[HSE06-D3(BJ)//r2SCAN+rVV10] F-terminated m-ZrO₂(-111) (18.0 F nm⁻²), reaction Zr(py)* + pyridine(g) → Zr(py)2* (py = pyridine) at a top Zr atom (originally bonded to 6 F; already out on the surface, 6.4 Å from its lattice site), restructured surface, 1.33 nm² supercell (remark: not checked against measurements; crowded by its periodic images; includes a rearrangement of the surface; the surface has many rebuilt forms, and lower ones may exist; the surface is metastable, as it has a lower form): reaction energy ΔE for taking up the ligand = -1.70 eV
[HISS] substitutional hydrogen on an oxygen site, H_O, in amorphous indium gallium tin oxide (In:Ga:Sn = 4:1:1), averaged over sites (remark: a learned potential made the glass; not checked against measurements): ΔEr per H, empty vacancy (charge 0) + H₂(g) → filled vacancy (charge +1), Fermi level at the conduction-band minimum, negative = exothermic = -0.40 eV, ΔEr per H, empty vacancy (charge +2) + H₂(g) → filled vacancy (charge +1), Fermi level at the conduction-band minimum, negative = exothermic = -0.66 eV
[LAK on r2SCAN geometries] amorphous In-Ga-Zn-O (In:Ga:Zn = 2:3:1), O atom (bonded to 1 In and 2 Ga; 2.33 Å from the defect) at an O vacancy (charge +2; the missing O was bonded to 4 In; nearest metals In at 2.2 Å, In at 2.4 Å, In at 2.6 Å, Ga at 2.7 Å and In at 2.8 Å) (remark: such values missed their lab check; a learned potential made the glass): nuclear quadrupole coupling constant C_Q of ¹⁷O = 4.08 MHz
[RPBE//rev-vdW-DF2] the reaction CH3C(O)O* → CH2C(O)O* + H* on Ir(100): reaction barrier measured from the adsorbed reactant = 1.38 eV
[r2SCAN meta-GGA] wurtzite zinc oxide (P6₃mc, hexagonal), N_O-Sn_Zn associate, charge +1, Cs symmetry, local vibrational mode: the only one found about its light atoms, mainly a stretch of Sn-N (remark: its lab check passed, but had no case like this): harmonic wavenumber = 719 cm-1, harmonic frequency ω with nitrogen-15 substituted for the defect's nitrogen-14 atom = 697 cm-1
[PBEsol + harmonic transition-state theory on rescaled r2SCAN geometries and vibrations] RuTi (Pm-3m), O migration by the interstitial mechanism (remark: not checked against measurements): log10 diffusivity (m²/s, T = 100 °C) = -30.4, log10 diffusivity (m²/s, T = 400 °C) = -19.7, log10 diffusivity (m²/s, T = 800 °C) = -14.7, effective activation energy of diffusivity, −kB d(ln D)/d(1/T), at 400 °C = 1.79 eV, base-10 logarithm of the Arrhenius prefactor for diffusion in m²/s at 400 °C = -6.3
[ωB97M-V/SMD//B3LYP-D4] Si–H bond cleavage in the silicon cluster model SiH(SiH₃)₂-H by OH⁻ in aqueous solution, plus 2 explicit H2O, etchant conc. 1 M, proceeding associatively (remark: this method missed its lab check; the change with temperature is unreliable; rough, as its top isn't a saddle): Gibbs free energy barrier at 80 °C (largest rise from the reactants or any preceding minimum) = 61.6 kJ/mol, log10(k_Eyring/s⁻¹) per bond at 80 °C with 1 mol/L etchant = 3.7
[PBE0-D3(BJ)//ωB97X-D3(BJ)] product-side complex in the gas-phase protolytic ligand exchange Rh(CH₂CHCH₂)₃ + PH₃ → Rh(CH₂CHCH₂)₂(PH₂) + CH₃CHCH₂, singlet spin state (remark: not checked against measurements): relative enthalpy ΔH at 298 K (isolated reactants taken as zero) = -52.5 kJ/mol
[ωB97M-V//ωB97X-D3(BJ)] gas-phase dissociative electron attachment e⁻ + Co(vtms)(CO)(NO) → Co(CO)(NO)⁻ + SiMe3(vinyl), vtms: vinyltrimethylsilane (remark: not checked against measurements; spin-contaminated): thermodynamic threshold energy at 0 K = -0.05 eV
[PBEsol on HSE06 geometries] β-silicon nitride (P6₃/m, hexagonal), Mg_Si-Si_N associate, charge -2, spin 1/2, on the N site with 3 Si at a mean 1.74 Å, about Cs symmetry, nucleus: N with 2 Si at 1.64 to 1.65 Å and 1 Mg at 1.89 Å, 3.68 Å from the atom with the most spin: a_iso(¹⁴N) = 4.42 MHz, ¹⁴N anisotropic hyperfine constant b (A∥ = a + 2b) = 0.72 MHz, e²Qq/h (¹⁴N) = 1.54 MHz, atomic spin population (Voronoi partitioning) = 0.018 electrons
[rev-vdW-DF2] the reaction BHCl2* → BHCl* + Cl* on Rh(100) (remark: this method missed its lab check; further bonds break past the saddle): reaction barrier measured from the adsorbed reactant = 0.00 eV, TS energy vs. gas-phase reactant = -1.95 eV
[r2SCAN meta-GGA] 4H-silicon carbide (P6₃mc, hexagonal), S replacing C next to vanadium replacing Si, 4H polytype, charge +1, C3v symmetry, atom: the defect's S, with 3 Si and 1 V as neighbours: Einstein wavenumber ν̃_E in the stiffest direction with the remaining atoms held fixed = 407 cm-1, single-atom vibrational frequency along the axis of intermediate stiffness with all other atoms frozen = 406 cm-1, Einstein wavenumber along the softest principal axis (all other atoms fixed) = 393 cm-1
[ωB97X-V] gaseous W(HCOO)Br4: electric dipole moment = 1.68 D
[r2SCAN+rVV10] an O vacancy near the interface of amorphous Al2O3 on SnO(001), 2.7 Å into the amorphous Al2O3 from interface 1, total charge +1, reaction: H in the O vacancy → the vacancy + H on a nearby anion (remark: one path at one site in one model; the end is hardly a minimum; the products have a lower arrangement; not checked against measurements): ETS − EFS = 0.02 eV, total-energy change from initial to final state = 2.25 eV
[PBEsol at r2SCAN's lattice] zinc-blende GaAs (F-43m), B on Ga's site next to Cu on Ga's site, charge -2, Cs symmetry, local vibrational mode: the 2nd highest of 3: harmonic vibrational frequency (64-site supercell, single k-point) = 490 cm-1
[r2SCAN-D4//rev-vdW-DF2] solid Mn(tmeda)(C4H14NSi2)2 (C4H14NSi2 has SMILES C[SiH](C)[N-][SiH](C)C), molecular crystal in the P21/c structure, primitive cell of 4 formula units (remark: the same calculation in rev-vdW-DF2 missed its lab check on differences between like compounds): ΔE_sub (static, no vibrations) = 130.2 kJ/mol, subl. enthalpy (298 K, ΔE_static − 2RT approximation) = 125.3 kJ/mol, DFT-D4 dispersion term in the electronic sublimation energy = 85.7 kJ/mol
[G0W0@ωB97X-D3(BJ)//ωB97X-D3(BJ)] gaseous Si(OH)(OtBu)3, name: tris(tert-butoxy)(hydroxy)silane (remark: not checked against measurements): binding energy of occupied level 21, counted from the highest, with levels of like energy grouped = 22.3 eV, binding energy of occupied level 22, counted from the highest, with levels of like energy grouped = 25.0 eV, binding energy of occupied level 23, counted from the highest, with levels of like energy grouped = 30.6 eV, binding energy of occupied level 24, counted from the highest, with levels of like energy grouped = 31.6 eV
[r2SCAN meta-GGA] Ge at the Ru(0001)/β-Si₃N₄(0001) coincidence interface, areal solute density 1/1.58 nm⁻², commensurate 25:3 surface cells, θ = 30°, ε(Si₃N₄) = 2.6%, 2.6% (remark: not checked against measurements; an idealized interface, with no sites tried inside the Si3N4): energy change on moving the solute from a substitutional site in bulk Ru to the most stable segregation site = -1.30 eV
[r2SCAN meta-GGA] monoclinic hafnium oxide (P2₁/c, monoclinic), Sr_Hf-Liᵢ associate, total magnetic moment 1 μB for q = 0 and 0 μB for q = -1, metastable configuration at q = -1 (remark: one charge is never the lowest (negative U); this method missed its lab check): ε(0/−) − Ev = 0.33 eV, Ec − ε(0/−) = 4.25 eV
[LAK + defect scattering theory] Al₂La (Fd-3m, cubic), Cᵢ-V_La associate (remark: not checked against measurements; a host atom left its site as it relaxed): specific residual resistivity (dilute limit) = 69.5 μΩ cm per at.%
[r2SCAN+rVV10] CO on S's site in free-standing monolayer 1T-HfS2 (remark: one charge is never the lowest in HSE06 (negative U); such values missed their lab check): ε(2+/+) − Ev = 0.85 eV, Ec − ε(2+/+) = 0.77 eV, charge-state transition energy E(+2/+1) on the absolute vacuum scale = -5.86 eV
[transition-state theory with Eckart tunneling on PW6B95-D3(BJ)//ωB97X-D3(BJ)] gas-phase reaction Hf(MeCp)2(CH3)2 + SiF(OH)(OSiH3)2 → Hf(OSiF(OSiH3)2)(MeCp)(CH3)2 + MeCpH, second reactant: a molecular model of a silanol beside a fluoride; surface modeled: silica; MeCpH: 1-methylcyclopentadiene (remark: not checked against measurements; part of the path wasn't followed, so the barrier may be higher): log10 rate constant (cm3 molecule-1 s-1, 100 °C, high-P limit) = -24.8, log10 rate constant (cm3 molecule-1 s-1, 200 °C, high-P limit) = -23.4, log10 rate constant (cm3 molecule-1 s-1, 300 °C, high-P limit) = -22.4, log10 rate constant (cm3 molecule-1 s-1, 400 °C, high-P limit) = -21.7
[ωB97X-D3(BJ)] the transition state of the gas-phase protolysis Mo(N(CH3)2)4 + N2H4 → Mo(N(CH3)2)3(NH2NH) + HN(CH3)2, singlet path: interatomic distance R(H-N) of the incipient bond = 1.24 Å, Mayer bond order of the forming H-N bond = 0.49
[HISS] V_O defect in the interface region of HfO₂ on GaN(0001), GaN(000-1)/a-HfO₂, N face, interface 2, 4.7 Å into a-HfO₂, site coordinated by 3 Hf (remark: one site in one model; one charge is only metastable; not converged with the cell's size; a lower structure may be missing; the same calculation in HSE06 missed its lab check): +2/+1 CTL relative to the GaN VBM = 4.11 eV